clean monoclinic HfO₂(001) surface, surface Hf atom (bonded to 5 O, and to Cl of the adsorbate; 0.8 Å below the adsorbate-free surface's top heavy atom; Hf-O 1.93 to 2.33 Å, Hf-adsorbate Cl 2.77 Å; one of 2 alike) beside reacted BCl3 (split into BCl2 (on Hf and O) and Cl (on Hf)), θ = 0.95 nm⁻²
functional: HSE06 ΔSCF on r2SCAN+rVV10 geometries
remark: its lab check passed, but had no case like this; the surface is metastable, as it has a lower form; other products may be lower; less sure for a transition metal in a compound
ΔBE(Hf 4f7/2) vs. the substrate peak: 0.30 eV